Calculated properties

compound  symmetry  theory  result
BaAg₆O₈  Fm-3m  DFT-r2SCAN  calculated band gap 0.00 eV
CdFeO₃  R-3c  r2SCAN+U  net spin moment 0.80 μ_B/atom
RbCeGa₈  Cmmm  the free ion's multiplets  effective paramagnetic moment μ_eff of the isolated f-electron ion at 300 K 2.6 Bohr magnetons
Rb2K4SbP  R-3m  DD-RSH-CAM with spin-orbit coupling  calculated DD-RSH-CAM minimum direct gap minus fundamental gap 0.00 eV
MgB4C2N2  Pmc21  DFT-r2SCAN  calculated band gap 0.77 eV
MnO₂  P6₃/m  r2SCAN+U  shear modulus μ 90.9 GPa; Young's modulus E 228 GPa
Co₃Ni₃Pt₂  R-3m  DFT-PBE  formation energy from the elements -0.06 eV per atom
DyInS₃  R32  r2SCAN+rVV10  volume 23.6 Å^3/atom